compound & space group & system & measured & theory & remark & result \\
\hline
Au4Ag3Al & P4/mmm & neutral Au vacancy (12-fold site), 32-atom cell, from the pure elements & - & PET-OMat-S (machine-learned potential) & - & formation enthalpy 0.72 eV \\
HfNiSi & R$\bar{3}$m & - & - & r²SCAN & - & formation enthalpy -0.61 eV atom⁻¹ \\
Ta$_{2}$MoAlN$_{2}$ & P2$_{1}$/m & point defect V$_\text{Mo}^{0}$, 24-atom simulation cell, with respect to the elemental phases & - & LDA & doubtful: it includes the strain energy of another functional's geometry & formation enthalpy 2.22 eV \\
L12 TiPt$_{3}$ & - & point defect Au$_\text{Ti}$, 1-in-8 replacement & - & PET-OMat-S (machine-learned potential) & - & energy of substitution 2.67 eV \\
YZr$_{3}$N$_{4}$ & Pm$\bar{3}$m & point defect C$_\text{i}^{0}$, 32-atom supercell & - & LDA & - & near-Fermi-level density of states (DOS, window half-width ≈ 0.4 eV) 0.258 states/eV per atom \\
Hf$_{5}$Te$_{4}$ & I4/m & point defect Ag$_\text{Hf}$ (13-fold site), 1-in-15 replacement & - & PBEsol & - & near-Fermi-level density of states (DOS, window half-width ≈ 0.4 eV) 0.587 states/eV per atom \\
LaScZn$_{2}$ & P4/mmm & (110) slab, film thickness 4.9 Å & - & HSE12s & - & work function φ 3.22 eV \\
Al$_{6}$PAs$_{5}$ & C222 & point defect V$_\text{Al}^{0}$ (next to 4 As), 48-atom simulation cell, with respect to the elemental phases & - & r2SCAN+D3(BJ) & doubtful: it includes the strain energy of another functional's geometry & formation enthalpy 4.70 eV \\
BaPdSi3 & I4mm & Bi substituting for Si (5-fold site), 1 in 15 & - & r²SCAN & - & energy of substitution 0.23 eV \\
InAu$_{2}$Sb & R$\bar{3}$m & (11$\bar{2}$0) slab, film thickness 10.4 Å & - & PBEsol & - & near-Fermi-level density of states (DOS, window half-width ≈ 0.2 eV) 0.528 states/eV per atom \\
BaSrNCl & R3m & (11$\bar{2}$0) slab, film thickness 3.9 Å & - & r2SCAN+D4+SOC & - & E$_{vac}$ − E$_{CBM}$ 1.15 eV \\
MoRu$_{2}$Al & P4/mmm & (110) slab, film thickness 8.4 Å & - & LDA & - & work function φ 5.04 eV \\
IrCo$_{9}$ & P$\bar{6}$m2 & - & - & optB88-vdW & doubtful: it includes the strain energy of another functional's geometry & formation enthalpy 0.06 eV atom⁻¹ \\
RuRh$_{2}$Pt$_{6}$ & C2/m & - & - & r²SCAN & - & formation enthalpy 0.00 eV atom⁻¹ \\
MgZn3SeTe3 & Cm & (010) surface, 10.7 Å film & - & HISS & - & valence band maximum below the vacuum level 6.22 eV \\
1T-palladium diselenide & - & sheet, 1L nanosheet & PdSe2 (Pbca): electron affinity = 4.35 eV (nanostructure, 10.5 nm thick nanosheet) & r2SCAN+D3(BJ) & - & E$_{vac}$ − E$_{CBM}$ 4.87 eV \\
CuSn$_{2}$Sb$_{3}$ & Cc & point defect Ga$_\text{Sn}$ (site 2 of 2), 1-in-12 replacement & - & r²SCAN & - & unit-cell edge length a 7.729 Å; cell parameter along the b axis 13.38 Å; cell length c 7.701 Å; average nearest-neighbor distance at the 4-coordinate dopant site 2.690 Å; change in average atomic volume -1.444 % \\
Ag$_2$BeCl$_4$ & I$\bar{4}$2m & - & - & M06-SX & doubtful: it relaxed to a cell whose proportions differ from the given one's by over 8% & volume per atom 25.0 Å³ per atom \\
Sc$_{8}$SnSb$_{5}$ & I$\bar{4}$ & point defect Sn$_\text{Sb}^{0}$ (site 2 of 2), 28-atom simulation cell, with respect to the elemental phases & - & HSE06 & doubtful: it includes the strain energy of another functional's geometry & formation enthalpy 0.63 eV \\
CdZn3Te4 & R3m & (11-20) surface, 6.5 Å film & - & HLE16 & - & valence band maximum below the vacuum level 6.71 eV \\
bismuth germanate & I$\bar{4}$3d & point defect Ag$_\text{Ge}$, 1-in-6 replacement & - & PBEsol & - & energy of substitution 7.21 eV \\
V$_{5}$MoSi$_{2}$ & P$\bar{4}$m2 & point defect Fe$_\text{V}$ (site 1 of 2), 1-in-20 replacement & - & SevenNet-l3i5 (machine-learned potential) & - & energy of substitution -0.11 eV \\
ScCo2C & P6222 & neutral C vacancy, 36-atom cell, from the pure elements & - & SevenNet-0 (machine-learned potential) & - & formation enthalpy 0.63 eV \\
Sr5Si4 & C2/m & (010) surface, 9.6 Å film & - & r²SCAN & - & near-Fermi-level density of states (DOS, window half-width ≈ 0.2 eV) 0.502 states/eV per atom \\
AuSn & Pnma & (100) slab, film thickness 17.3 Å & bulk AuSn (B8_1, P63/mmc): band gap = 0 eV (a metal, no gap) & HSE06 & - & calculated E$_{g}$ 0.00 eV \\
NbVO5 & P21/m & (010) surface, 7.4 Å film & - & r2SCAN+D3(BJ) & - & E$_{surf}$ 0.75 J/m² \\
Ta$_{2}$Ru$_{3}$Co$_{3}$ & P$\bar{4}$m2 & point defect Nb$_\text{Ta}$ (next to 8 Co and 4 Ru), 1-in-8 replacement & - & PBEsol & - & energy of substitution 0.24 eV \\
Zr$_{2}$Sn$_{3}$S$_{10}$ & P$\bar{3}$m1 & point defect Al$_\text{Sn}$ (site 2 of 2), 1-in-9 replacement & - & LDA & doubtful: it includes the strain energy of another functional's geometry & energy of substitution -0.85 eV \\
ordered Bi$_{3}$Sb$_{2}$Se$_{0.5}$S$_{0.5}$ & C2/m & - & - & r²SCAN & - & volume per atom 30.4 Å³ per atom \\
Nb8Fe & Fmmm & (001) surface, 6.8 Å film & - & HSE06 & doubtful: it includes the strain energy of another functional's geometry & E$_{surf}$ 2.10 J/m² \\
LaNiRuGe$_{2}$ & I$\bar{4}$m2 & - & - & r²SCAN & - & unit-cell edge length a 4.098 Å; cell length c 10.78 Å; ρ$_{calc}$ 8.146 g cm⁻³; mean NN distance 2.577 Å; shortest interatomic distance 2.415 Å \\
Ta$_{2}$Ru & I4/mmm & (001) slab, film thickness 19.3 Å & - & HISS+SOC & - & calculated E$_{g}$ 0.00 eV \\